formula & space group & functional & average interlayer distance d [angstrom] \\
\hline
ordered Sn$_{0.5}$Ge$_{0.5}$Sb$_2$Se$_4$ & Cm, monoclinic & PBE+D3(BJ) & 12.94 \\